Computed values

InGa4AlSb6 (#156), Cd_Ga defect (site 2 of 4), 1 of 12 replaced by GGA-PBE (remark: doubtful) => net μ_spin per cell 0.224 μ_B, maximum local spin moment 0.008 μ_B
BiSbSeTe2 (#160) by HSE06@PBE (remark: doubtful: the gap is so narrow that the bands may be crossed or inverted) => calculated energy band gap 0.04 eV
marcasite-type FeP2(010) surface, film 16.8 angstroms in thickness by GGA-PBEsol (remark: doubtful) => avg. NN distance rNN 2.204 Å, film thickness (nucleus to nucleus) 15.60 Å, minimum nearest-neighbour distance 2.116 Å
α-PtO2 (#164), 2D sheet, 2 ML by r²SCAN => calculated Eg^dir 2.398 eV